Computed values

## second transition state in the aqueous cleavage of the Si-B bond of SiF3-BH3⁻ (a cluster model of boron-doped silicon) by HF2⁻, 3 further explicit waters, etchant at 1 mol/L, associative path; at this point: H transfer
B3LYP-D4/C-PCM results
remark: continuum solvation is poor at so high a charge
Si–B(leaving group) distance: 2.021 Å
magnitude of the imaginary wavenumber: 974 cm^-1

## second intermediate in the aqueous cleavage of the Si-B bond of SiF3-BH3⁻ (a cluster model of boron-doped silicon) by water, 3 further explicit waters, in pure water, associative path; at this point: adduct
B3LYP-D4/C-PCM results
Si–B(leaving group) distance: 2.190 Å
Si–O distance to the incoming group: 1.667 Å
∠(new bond, bond to LG): 128 deg

## second intermediate in the aqueous cleavage of the Si-B bond of SiF3-BH3⁻ (a cluster model of boron-doped silicon) by OH⁻, 3 further explicit waters, etchant at 1 mol/L, associative path; at this point: adduct
B3LYP-D4/C-PCM results
remark: continuum solvation is poor at so high a charge
Si–B(leaving group) distance: 2.212 Å
Si–O distance to the incoming group: 1.643 Å
∠(new bond, bond to LG): 127 deg

## first intermediate in the aqueous cleavage of the Si-B bond of SiF3-BH3⁻ (a cluster model of boron-doped silicon) by HF, 3 further explicit waters, etchant at 1 mol/L, associative path; at this point: adduct
B3LYP-D4/C-PCM results
Si–B(leaving group) distance: 1.995 Å